{"compound": "PrRhNiSnSb", "space_group": "P4/nmm", "method": "GGA-PBEsol", "enthalpy of formation [eV per atom]": -0.71}
{"compound": "Mg₂C₃", "space_group": "No. 58", "method": "revTPSS", "enthalpy of formation [eV per atom]": 0.03, "experiment": "formation enthalpy 80 kJ/mol (298 K)"}
{"compound": "Cu₄AgNi₅Sb₂", "space_group": "No. 8", "method": "MACE-MPA-0 (machine-learned potential)", "enthalpy of formation [eV per atom]": -0.01}
{"compound": "FeAgBr₂I₂", "space_group": "No. 5", "method": "HSE06 hybrid DFT", "enthalpy of formation [eV per atom]": -0.67}